Simulation summary

[rev-vdW-DF2 on r²SCAN+rVV10 geometries] one Cu atom on free-standing pristine monolayer 1T-HfSe2 (remark: the same calculation in r2SCAN+rVV10 missed its lab check; may not be converged): transition-state energy for penetration relative to the free atom = -0.73 eV
[rev-vdW-DF2 on r²SCAN+rVV10 geometries] single Mo atom on suspended single-layer 1T-PtS2 with one V_S in the top face (remark: the same calculation in r2SCAN+rVV10 missed its lab check): transition-state energy for penetration relative to the free atom = -2.87 eV, transition-state energy for passing through the sheet, relative to an adatom on the pristine sheet = -0.09 eV
[HSE06+rVV10 on r²SCAN+rVV10 geometries] one Zr atom on free-standing monolayer h-BN with a divacancy (remark: the same calculation in r2SCAN+rVV10 missed its lab check; an electronic state is unsure): transition-state energy for penetration relative to the free atom = -8.15 eV, transition-state energy for passing through the sheet, relative to an adatom on the pristine sheet = -7.04 eV
[r²SCAN+rVV10] single Mo atom on free-standing graphene with a six-atom vacancy (one ring removed) whose 6 edge atoms are each terminated by one F (remark: this method missed its lab check; the highest hop lies on one face, not in the crossing): transition-state energy for penetration relative to the free atom = 0.32 eV, energy relative to bulk Mo at the transition state for passing through = 6.31 eV, transition-state energy for passing through the sheet, relative to an adatom on the pristine sheet = 0.61 eV
[HSE06+rVV10 on r²SCAN+rVV10 geometries] lone bismuth atom on a free-standing one-layer 1H-MoSe2 membrane with one missing Se atom in the top face (remark: the same calculation in r2SCAN+rVV10 missed its lab check; the saddle is unconfirmed): transition-state energy for penetration relative to the free atom = 3.07 eV, transition-state energy for passing through the sheet, relative to an adatom on the pristine sheet = 3.46 eV
[rev-vdW-DF2 on r²SCAN+rVV10 geometries] Li/1H-MoS2 free-standing monolayer with one S2 double vacancy, both S atoms of a column removed (one Li atom) (remark: the same calculation in r2SCAN+rVV10 missed its lab check; the path crosses beside the opening): transition-state energy for penetration relative to the free atom = 2.01 eV, transition-state energy for passing through the sheet, relative to an adatom on the pristine sheet = 3.74 eV
[RPBE on r²SCAN+rVV10 geometries] one Sc atom on a perfect GaS monolayer without a substrate (remark: the same calculation in r2SCAN+rVV10 missed its lab check; the highest hop lies on one face, not in the crossing): transition-state energy for penetration relative to the free atom = -0.55 eV
[r²SCAN+rVV10] single Mn atom on free-standing graphene with a six-atom vacancy (one ring removed) whose 6 edge atoms are each terminated by one F (remark: this method missed its lab check; the top is a crossing of two electronic states): transition-state energy for penetration relative to the free atom = 0.33 eV, energy relative to bulk Mn at the transition state for passing through = 3.78 eV, transition-state energy for passing through the sheet, relative to an adatom on the pristine sheet = 0.74 eV